formula	system	functional	remark	result
aqueous-phase oxidation by the HO2⁻ anion of the Si-Si bond in SiF2-Si on a silicon (100) surface modeled by an edge of a ten-atom silicon cage with H termination	3 extra explicit H2O, [etchant] = 1 M, multistep oxidation pathway	LC-ωPBE-D3(BJ)/SMD//B3LYP-D4	this method missed its lab check; the change with temperature is unreliable; rough, as its top isn't a saddle	log10 of the Eyring rate per bond in s⁻¹ (80 °C, 1 mol/L of etchant) 6.5
aqueous etch step in which H2O, aided by ethylenediamine (en), breaks the Si-O bond of the SiO2 model cluster Si(OSiH3)2F-OSiH3	microsolvated by 3 extra waters, 1 mol/L etchant, associative route	PBE0-D3(BJ)/SMD//B3LYP-D4	this method missed its lab check; the change with temperature is unreliable	log10 of the Eyring rate per bond in s⁻¹ (80 °C, 1 mol/L of etchant) 4.5
aqueous cleavage of the Si-O bond of Si(OSi(OH)3)F2-OSi(OH)3 (a cluster model of SiO2) by H3PO4	microsolvated by 3 extra waters, 1 mol/L etchant, associative route	ωB97M-V/C-PCM//B3LYP-D4	this method missed its lab check; the change with temperature is unreliable	log10 of the Eyring rate per bond in s⁻¹ (80 °C, 1 mol/L of etchant) 3.6; log10 of the Eyring rate per bond in s⁻¹ (160 °C, 1 mol/L of etchant) 3.2
HF2⁻-mediated Al–O bond scission in the Al2O3 model cluster Al(OH)F(H2O)-OAl(OH)2(H2O) in water	3 extra explicit H2O, [etchant] = 1 M, incoming ligand coordinates to the metal first	LC-ωPBE-D3(BJ)/SMD//B3LYP-D4	this method missed its lab check; the change with temperature is unreliable; the metal has fewer neighbors than in many solids, so may react far more easily than its film; the metal may hold too few waters; ωB97M-V's barriers on metals are below measured ones; forms with a further bridge, which can be much lower, were left out	log10 of the Eyring rate per bond in s⁻¹ (80 °C, 1 mol/L of etchant) 6.6
the aqueous cleavage of the Si-H bond of SiF3-H by HF2⁻	3 further explicit waters, etchant at 1 mol/L, associative path	LC-ωPBE-D3(BJ)/SMD//B3LYP-D4	this method missed its lab check; the change with temperature is unreliable; rough, as its top isn't a saddle	log10 of the Eyring rate per bond in s⁻¹ (80 °C, 1 mol/L of etchant) 6.8
B(OH)2-OSi(OH)3 + HF2⁻ reaction in water (B–O cleavage, borosilicate glass cluster model)	microsolvated by 3 extra waters, 1 mol/L etchant, associative route	DLPNO-CCSD(T)/CBS//B3LYP-D4 plus ωB97M-V/SMD solvation	this method missed its lab check; the change with temperature is unreliable; a lower path may exist	log10 of the Eyring rate per bond in s⁻¹ (80 °C, 1 mol/L of etchant) 5.5
aqueous oxidation of the Ge-Si bond of GeH-Si at a corner of a ten-atom cage cut from silicon and capped with H, as on a (111) face, with Si elsewhere (a cluster model of SiGe) by H2O2	3 extra explicit H2O, [etchant] = 1 M, multistep oxidation pathway	LC-ωPBE-D3(BJ)/SMD//B3LYP-D4	this method missed its lab check; the change with temperature is unreliable; ωB97M-V's barriers for Ge and SiGe are far above those from measured etch rates	log10 of the Eyring rate per bond in s⁻¹ (80 °C, 1 mol/L of etchant) -10.5
hydrolytic Si–O bond cleavage in the aluminum silicate cluster Si(OH)3-OAl(OH)2(H2O) with aqueous H3O⁺ as the acid	microsolvated by 3 extra waters, 1 mol/L etchant, associative route	r2SCAN-D4/SMD//B3LYP-D4	this method missed its lab check; the change with temperature is unreliable; the metal has fewer neighbors than in many solids, so may react far more easily than its film; the metal may hold too few waters; forms with a further bridge, which can be much lower, were left out	log10 of the Eyring rate per bond in s⁻¹ (80 °C, 1 mol/L of etchant) 1.7; log10 of the Eyring rate per bond in s⁻¹ (160 °C, 1 mol/L of etchant) 2.6